Sn₃Ag₃Y₃SrBa₂ (space group Imm2), (100) plane strained biaxially by +2%
functional: r2SCAN+rVV10
density of states within about 0.4 eV of the Fermi level: 0.516 states/eV per atom
energy relative to the unstrained cell: 4.781 meV/atom
mean in-plane stress, positive in tension: 1.310 GPa

Ni2CuAuS8 (space group C2/m)
functional: r2SCAN+rVV10
density of states within about 0.4 eV of the Fermi level: 0.424 states/eV per atom

V₄SiSe₈ (space group F4̄3m)
functional: r2SCAN
density of states within about 0.4 eV of the Fermi level: 0.429 states/eV per atom
spin polarisation near the Fermi level: 89.00 %
largest spin moment on one atom: 1.984 μB

HfTaW6S12Se4 (space group Imm2), at 1 GPa
functional: rev-vdW-DF2
density of states within about 0.4 eV of the Fermi level: 0.192 states/eV per atom

CoFeB₂ (space group Amm2)
functional: r2SCAN
remark: doubtful
density of states within about 0.4 eV of the Fermi level: 0.447 states/eV per atom
spin polarisation near the Fermi level: 6.69 %
largest spin moment on one atom: 1.266 μB

Nb₈TaZr₃ (space group R3m), (101̄0) plane strained biaxially by +1%
functional: PBEsol
density of states within about 0.4 eV of the Fermi level: 1.430 states/eV per atom
energy relative to the unstrained cell: 1.980 meV/atom
mean in-plane stress, positive in tension: 1.635 GPa

AlNi (space group Pmmn)
functional: optB88-vdW
density of states within about 0.4 eV of the Fermi level: 0.446 states/eV per atom

Pb₃Ru₄Mn (space group I4/mmm)
functional: vdW-DF-C09
density of states within about 0.4 eV of the Fermi level: 0.641 states/eV per atom
largest spin moment on one atom: 3.496 μB

Al₃CuLiNiY₃ (space group P6̄2c), (0001) plane strained biaxially by +0.8%
functional: r2SCAN
density of states within about 0.4 eV of the Fermi level: 0.727 states/eV per atom
energy relative to the unstrained cell: 0.845 meV/atom
mean in-plane stress, positive in tension: 0.878 GPa

CuCo₂VZr₂ (space group C2/m)
functional: LDA
density of states within about 0.4 eV of the Fermi level: 1.117 states/eV per atom

Ni₄Co₃RuGe₄ (space group P3m1)
functional: r2SCAN
density of states within about 0.4 eV of the Fermi level: 0.650 states/eV per atom
spin polarisation near the Fermi level: -22.70 %
largest spin moment on one atom: 1.292 μB

GePb₈C₃ (space group P3m1), (0001) plane strained biaxially by +0.5%
functional: LAK
density of states within about 0.4 eV of the Fermi level: 0.391 states/eV per atom

In₂NiIr₂Ti₃Si (space group Ama2)
functional: PBEsol
density of states within about 0.4 eV of the Fermi level: 0.466 states/eV per atom
energy relative to the Amm2 order: 28.93 meV/atom

Sr3MnN3 (space group P63/m), spins alternating (0001) planes
functional: r2SCAN
density of states within about 0.4 eV of the Fermi level: 0.419 states/eV per atom
largest spin moment on one atom: 1.403 μB
energy relative to the ferromagnetic start: -0.76 meV per Mn atom

Bi₃La₄Te (space group P2/c), (100) plane strained biaxially by +1%
functional: HSE06
density of states within about 0.4 eV of the Fermi level: 0.278 states/eV per atom
energy relative to the unstrained cell: 1.750 meV/atom
mean in-plane stress, positive in tension: 0.778 GPa

PbPtSr (space group P2₁3), +3% biaxial strain in (001), no Poisson relaxation
functional: rSCAN
density of states within about 0.4 eV of the Fermi level: 0.489 states/eV per atom

NbTaTi₂O₈ (space group Pnc2), pressurized to 12 GPa
functional: r2SCAN
density of states within about 0.4 eV of the Fermi level: 0.387 states/eV per atom
spin polarisation near the Fermi level: 68.37 %
largest spin moment on one atom: 0.647 μB

Al₁₂NiCo (space group P1̄), under uniaxial strain of -1.2% in the [001] direction
functional: PBEsol
density of states within about 0.4 eV of the Fermi level: 0.411 states/eV per atom
energy relative to the unstrained cell: 0.619 meV/atom
uniaxial stress, positive in tension: -1.092 GPa

Mn2PtCu8 (space group C2/m)
functional: LDA
remark: not the ground state
density of states within about 0.4 eV of the Fermi level: 0.513 states/eV per atom
spin polarisation near the Fermi level: -35.36 %
largest spin moment on one atom: 3.592 μB

Ga₂Mo (space group P6₂22), (0001) plane strained biaxially by -0.75%
functional: r2SCAN
density of states within about 0.4 eV of the Fermi level: 0.383 states/eV per atom
energy relative to the unstrained cell: 2.431 meV/atom
mean in-plane stress, positive in tension: -2.670 GPa

Sn₄Ir₆Pd (space group P3m1), constrained to the PdNi₆Sn₄ lattice
functional: GAM
density of states within about 0.4 eV of the Fermi level: 0.573 states/eV per atom

CoMnV₆ (space group Cmmm), pressurized to 2.5 GPa
functional: HISS
density of states within about 0.4 eV of the Fermi level: 0.643 states/eV per atom

Al₇Ta₆ (space group R3̄m), under uniaxial strain of -2% in the [112̄0] direction
functional: optPBE-vdW
density of states within about 0.4 eV of the Fermi level: 0.602 states/eV per atom
energy relative to the unstrained cell: 5.160 meV/atom
uniaxial stress, positive in tension: -5.166 GPa

TaO (space group I4̄m2), constrained to the VO lattice
functional: r2SCAN+SOC
density of states within about 0.4 eV of the Fermi level: 0.792 states/eV per atom

MgMnIr2 (space group R-3m)
functional: r2SCAN
density of states within about 0.4 eV of the Fermi level: 0.481 states/eV per atom
largest spin moment on one atom: 3.563 μB

Mo₆BaKTe₆ (space group P6̄)
functional: LDA
density of states within about 0.4 eV of the Fermi level: 0.385 states/eV per atom

AgCsF₃ (space group I4/mcm)
functional: PBEsol
density of states within about 0.4 eV of the Fermi level: 0.250 states/eV per atom

Y₃As₂Bi (space group P3̄m1)
functional: r2SCAN-L
density of states within about 0.4 eV of the Fermi level: 0.167 states/eV per atom

WVS₃Se (space group P3m1), pressurized to 4 GPa
functional: r2SCAN+D3(BJ)-ATM
density of states within about 0.4 eV of the Fermi level: 0.186 states/eV per atom
spin polarisation near the Fermi level: -49.32 %
largest spin moment on one atom: 0.891 μB

Al₁₂NiCo₃Ta₈ (space group R3̄m), pressurized to 5 GPa
functional: r2SCAN
density of states within about 0.4 eV of the Fermi level: 0.681 states/eV per atom

Re₂Sn₂STe₇ (space group P3m1)
functional: r2SCAN
density of states within about 0.4 eV of the Fermi level: 0.560 states/eV per atom

PtPd₄Mn (space group C2/m)
functional: r2SCAN
density of states within about 0.4 eV of the Fermi level: 0.969 states/eV per atom
largest spin moment on one atom: 4.135 μB